Ta2Te [P4/nmm]; r2SCAN+rVV10; density: 12.58 g/cm³; energy above competing phases: -3 meV/atom; cohesive energy: 6.65 eV/atom; states at Fermi level: 0.82 per eV per atom